Simulation summary

We ran HISS on tetragonal RhPt<sub>2</sub>CuNi<sub>4</sub> (I4/mmm) (remark: doubtful: it includes the strain energy of another functional's geometry) and found that its excess enthalpy over a mechanical mixture of I4/mmm RhPt<sub>2</sub>Cu<sub>5</sub> and I4/mmm RhPt<sub>2</sub>Ni<sub>5</sub> is 22.67 meV per atom.